First-principles data

cubic CrRu₂Si [Fm3̄m] was studied in PBE (remark: not the ground state; doubtful), where its density of states within about 0.2 eV of the Fermi level equals 0.238 states/eV per atom and its spin polarisation near the Fermi level equals 92.47 %.